At the DFT (r2SCAN) level, Li2AgAuTiS4 (I222) shows a mean Au–neighbor distance (4 nearest neighbors) of 2.514 angstrom.

According to hybrid DFT (HSE06), orthorhombic Sr2Y2AgAuSe6 (No. 38) has a mean Au–neighbor distance (4 nearest neighbors) of 2.621 angstrom.